Calculated properties

formula & symmetry & method & result \\
\hline
AlFePt₂ & Pmmn & DFT (r2SCAN) & number of 5d electrons per platinum atom in filled states 9.1; occupied Pt 5d band centre relative to EF -4.08 eV; number of 3d electrons per iron atom in filled states 6.5; occupied Fe 3d band centre relative to EF -3.72 eV; number of 3p electrons per aluminum atom in filled states 2.5; occupied Al 3p band centre relative to EF -4.62 eV \\
IrFrF₆ & C2/m & DFT (r2SCAN) & maximum local spin magnetic moment μ_spin within a sphere 0.91 μB \\
GaMn₃ & Fm-3m & DFT (r2SCAN) & PDOS(EF) of manganese 3d orbitals per eV per atom of Mn 0.57; PDOS(EF) of gallium 4s orbitals per eV per atom of Ga 0.023; PDOS(EF) of gallium 4p orbitals per eV per atom of Ga 0.26 \\
Ba2BiFeO6 & Fm-3m & r2SCAN+U & mean Ba Bader volume 21.7 Å³; mean Bi Bader volume 12.1 Å³; mean Fe Bader volume 7.5 Å³; mean O Bader volume 13.0 Å³ \\